First-principles data

compound	system	method	average Ta-N bond distance [angstrom]	minimum intermolecular C–H distance [angstrom]	shortest H···H contact between neighboring molecules [angstrom]	minimum intermolecular N–H distance [angstrom]
solid Ta(C19H33N3)(NMe2)3 (C19H33N3 has SMILES C1CCC(N=C([N-]C2CCCCC2)[N-]C2CCCCC2)CC1)	molecular crystal, space group P-1, 2 formula units per primitive cell	rev-vdW-DF2	2.038	2.52	2.08	2.67